- Ag1 Co1 Cu2 In1 (Cmcm, orthorhombic): HSE06 (remark: doubtful: it includes the strain energy of another functional's geometry) ΔH_mix relative to CoAg2Cu2 (I4/mmm) and CoIn2Cu2 (I4/mmm) -74.96 meV/atom